Simulation summary

Crystal & Case & Method & Remark & log10 of the rate constant in s⁻¹ from the adsorbed state at 800 °C & log10 of the rate constant in s⁻¹ from the adsorbed state at 1000 °C \\
\hline
clean Si(001)-2×1, strained by −1.5% in its plane & reaction SiH2Cl2(g) → SiH2Cl* + Cl* (dissociative adsorption; the two halves go to the two atoms of one dimer) at whichever two nearby dimer atoms give the lowest path (bare Si and bare Si), 2.29 nm² cell & transition-state theory on r2SCAN+rVV10 & this method missed its lab check on barriers & 11.5 & 11.6 \\